DFT results

At the HSE06 hybrid DFT level, PdPt4Fe5(110) surface (P4/mmm) (5.7-Å-thick slab) shows a magnetic moment per atom of 1.9 μB per atom.
According to DFT (PBEsol), Mn2Fe3 (C2/m) has a magnetic moment per atom of 1.6 μB per atom.
According to HSE06 hybrid DFT, CrMn2GeN(100) surface (I4/mcm) (5.2-Å-thick slab) has a magnetic moment per atom of 1.7 μB per atom.
According to HSE06 hybrid DFT, Co4FeGe(100) surface (C2/m) (14.9-Å-thick slab) has a magnetic moment per atom of 1.7 μB per atom.
At the HSE06+SOC level, MoZnF6 (C2/m) shows a magnetic moment per atom of 0.2 μB per atom.
When Mn5Ge3 (Mn5Si3 type, P63/mcm) is measured, the saturation moment per atom is 1.56 μB. At the DFT (PBEsol) level, Mn5Ge3 (Im-3m) shows a magnetic moment per atom of 0.6 μB per atom.
At the HSE06 hybrid DFT level, the (11-20) surface of Eu2PI (R-3m) (4.3 Å film) shows a magnetic moment per atom of 3.5 μB per atom.
According to DFT (PBEsol), Co8Fe4SiGe3 (Pm-3m) has a magnetic moment per atom of 1.3 μB per atom.
At the HSE06 hybrid DFT level, the (100) surface of Fe8Si (I4/mmm) (10.9 Å film) shows a magnetic moment per atom of 2.5 μB per atom.
According to r2SCAN meta-GGA, SrCa5Ir2O12 (P1) has a magnetic moment per atom of 0.3 μB per atom.
According to mBEEF, cobalt monosilicide (R-3m) has a magnetic moment per atom of 0.5 μB per atom.
At the r2SCAN meta-GGA level, Co5Si (P4/mmm) shows a magnetic moment per atom of 1.2 μB per atom.
At the MS0 level, CrSb3S8 (R-3m) shows a magnetic moment per atom of 0.2 μB per atom.
According to DFT (PBEsol), a film, in (001) orientation, of CoMoGe (thickness t ≈ 14 Å (ordered-cell indices), Ta substitution at the outermost Mo sites) has a magnetic moment per atom of 0.0 μB per atom.
According to r2SCAN meta-GGA, a film, in (100) orientation, of ferric oxide (approximately 10 Å thick, with Co on the outermost Fe sites) (remark: doubtful: the cell isn't fully relaxed) has a magnetic moment per atom of 1.1 μB per atom.
According to DFT (PBEsol), BaSr2Fe2PbO9 (P-3m1) has a magnetic moment per atom of 0.5 μB per atom.
At the BEEF-vdW level, a film, in (11-20) orientation, of PtCo3Rh (approximately 8 Å thick, with Ir on the outermost Rh sites) shows a magnetic moment per atom of 1.2 μB per atom.
At the MGGAC level, the (110) surface of Nb2CrMn (Fm-3m) (10.8 Å film) shows a magnetic moment per atom of 0.5 μB per atom.
At the HSE06 hybrid DFT level, Al2Fe3(100) surface (Fdd2) (4.3-Å-thick slab) (remark: doubtful: the cell's symmetry or starting geometry may have kept it from a lower structure) shows a magnetic moment per atom of 1.7 μB per atom.
At the r2SCAN meta-GGA level, a film, in (010) orientation, of NiPt5 (approximately 12 Å thick, with Pd on the outermost Pt sites) (remark: doubtful) shows a magnetic moment per atom of 0.4 μB per atom.
At the r2SCAN meta-GGA level, the (10-11) surface of Fe8Al3 (R-3m) (10.3 Å film) shows a magnetic moment per atom of 1.8 μB per atom.
At the HSE06 hybrid DFT level, a (001) film of AgFeO2 (about 10 Å thick (on the ordered crystal's own axes), with Na for the outermost Ag) (remark: doubtful: the run may have ended in a false, metastable or unconverged electronic or spin state) shows a magnetic moment per atom of 0.5 μB per atom.
According to r²SCAN+D3(BJ), Zn2CuP2O8(001) surface (P-1) (18.4-Å-thick slab) has a magnetic moment per atom of 0.1 μB per atom.
At the DFT (PBEsol) level, Bi3Nd2SbO8I2 (I4mm) shows a magnetic moment per atom of 0.4 μB per atom.